Calculations on WPt₂Te₆ (space group C2/m) with SevenNet-l3i5 (machine-learned potential) yield a ΔEf of -0.24 eV per atom.
With HSE, we obtain for In₈SeSTe₆ (space group Cmm2) (+1.5% uniaxial strain along [010]) a computed direct gap Eg,dir of 0.435 eV.
With PBE+D3(BJ), we obtain for PtSSe (space group Cm) (P3m1 order) a cell volume per atom of 18.4 Å3/atom.
With DFT-LDA, we obtain for Zr₂PO (space group R-3m) (at 7.5 GPa) a cell volume per atom of 13.9 Å3/atom.